DFT results

## Zr3InN in P-1
r2SCAN results
plasma frequency: 2.26 eV
RMS Fermi velocity: 2.89 ×10⁵ m/s
figure of merit ρ_0λ: 30.6 ×10⁻¹⁶ Ω m²
lowest plasma frequency ω_p: 1.97 eV
ħω_p (max): 2.59 eV
resistivity × MFP along the best axis: 25.1 ×10⁻¹⁶ Ω m²

## Fe2Ni9Au in P4/mmm
r2SCAN results
μ_Fe: 3.15 μ_B
μ_Au: 0.04 μ_B

## Y2CuP2O in C2/m
r2SCAN results
ratio of bulk to shear moduli (K/G): 2.12
longitudinal speed of sound: 5.77 km/s
shear wave velocity: 3.10 km/s
Debye sound velocity v_D: 3.47 km/s
Θ_D: 398 K
minimum lattice thermal conductivity κ_min: 0.99 W/mK

## Fe3Pt4Ag in P4/mmm
r2SCAN results
average partial charge on iron by Bader partitioning: 0.82 e
average partial charge on platinum by Bader partitioning: -0.67 e
average partial charge on silver by Bader partitioning: 0.20 e

## Hf3Al2 in P42/mnm
r2SCAN results
average Bader volume of Hf: 18.9 Å³
average Bader volume of Al: 20.6 Å³

## CoTi6N3 in P21/m
r2SCAN results
total magnetic moment per atom: 0.0 μB per atom

## Bi3IrS6 in P21/m
r2SCAN + SOC results
spin splitting ΔE_VB: 0.00 meV
VB spin-splitting coefficient α: 0.00 eV Å
conduction-band spin splitting Δ_c: 0.00 meV
conduction-band spin-splitting constant α: 0.00 eV Å

## Ba4CaAl5Sn in P-6m2
r2SCAN results
abs. cross section per particle volume (small sphere in water, 400–700 nm): 16 μm²/μm³
abs. cross section per particle volume (small sphere in water, 700–1350 nm): 4.4 μm²/μm³

## V3Cr2Ru3 in Immm
r2SCAN results
average Bader volume of V: 9.6 Å³
average Bader volume of Cr: 12.2 Å³
average Bader volume of Ru: 17.7 Å³

## Zr6IrSn in Pm-3
r2SCAN results
L*: 84
redness (a*): 4
color parameter b*: 4
colour coordinate C* (CIELAB): 6

## 15R-zinc sulfide
r2SCAN shifted to the HSE06 gap results
refractive index perpendicular to the c axis at 589 nm: 2.36
refractive index at 589 nm for light polarized along c: 2.38
measured: ZnS (hexagonal, P63mc): refractive index 2.35 (at 633 nm, in the basal plane); ZnS (wurtzite, P63mc): refractive index 2.35 (single crystal, at 671 nm, along c, artificial crystals, microscope)

## GdYH2I4 in P-6m2
r2SCAN+rVV10 results
cell volume per atom: 27 A^3/atom